Simulation summary

Compound & Space group & Theory & Result \\
\hline
Rb2MgI2Cl2 & #139 & r²SCAN+rVV10 & electron band mass 0.45 m_0 \\
LaMg3Ag4 & #166 & r²SCAN & wavelength of the dip in reflectivity 480 nm; minimum reflectance of the dip 63 % \\
SrPt6Al12 & #166 & r²SCAN & bare intraband plasma frequency ħω_p 1.69 eV; minimum unscreened ħω_p over polarizations 1.57 eV; lowest plasmon frequency 17.10 eV; solar absorptance of an opaque sample 45 %; luminous transmittance of a 10 nm thick film 18 %; hyperbolic bandwidth 0.00 eV \\
ReOCl4 & #14 & r²SCAN+rVV10 & mean atomic volume 23.7 Å³ per atom \\